With the learned potential PET-MAD, at its own relaxed structure and not DFT's, we obtain for orthorhombic tantalum silicide Ta6Si (space group Cmmm, #65) a V_0 (MLIP-relaxed structure) of 17.54 A^3/atom, a formation energy from a machine learning potential at its own optimized geometries of -0.125 eV atom⁻¹ and a MLIP energy above competing phases (MLIP-relaxed structures) of 144 meV per atom.
With r2SCAN+rVV10, we obtain for tetragonal Zn2CdBAs4 (space group I-42m, #121) a density of 5.60 g/cc, an energy above the convex hull of competing phases of 224 meV per atom, a cohesive energy of the solid of 2.87 eV atom⁻¹ and a DOS at the Fermi level of 0.36 per eV per atom.